Calculated properties

Within HSE06-D3(BJ)//r2SCAN+rVV10, the etch step (*Ge)(*GeH)2Ge(OH) + H2O(g) → (*GeH)2Ge(OH)2 + *GeH (H2O breaking the Ge-Ge back bond) on (110) surface of germanium with every outermost atom terminated by a single hydrogen atom (1.36 nm² surface cell) (remark: r2SCAN+rVV10 missed its lab check on barriers; a higher saddle may lie on the way; the saddle covers only part of the step) is found to have an Ea (from the adsorbed state) of 1.61 eV, an energy of the transition state with respect to the infinitely separated reactants of 1.27 eV and an Ea (reverse) of 0.81 eV.
the reaction Si(SiH3)(OH)2-SiH3 + H2O (Si-Si cleavage, aqueous, Si cluster model) (1 further explicit water, in pure water, an alternative to the lowest path found, direct path with no adduct) was studied in PBE0-D3(BJ)/SMD//B3LYP-D4 (remark: this method missed its lab check), where its overall free-energy barrier ΔG‡ (25 °C, largest climb from the reactants or any earlier minimum) equals 117.1 kJ mol⁻¹.